Simulation summary

| Formula | Space group | Case | Method | Result |
|---|---|---|---|---|
| antiperovskite Sm3InN | - | Tl_In center, 1 in every 8 substituted | HSEsol | net spin moment of the cell 129.9 μB; largest spin moment on one atom 5.195 μB |
| SrSc2TiO6 | Pmn21, orthorhombic | Na_Sr center, 1 in every 4 substituted | HSE06 | lattice constant a 7.904 Å; lattice constant b 5.603 Å; lattice constant c 5.326 Å; mean distance from the doped site to its 8 nearest neighbours 2.635 Å; change in volume per atom -0.599 % |
| K2MgZrSe3S | Pm | - | r2SCAN | formation energy -1.60 eV per atom |
| Ga3NPSb | Cm, monoclinic | - | PBEsol | bulk modulus 85 GPa |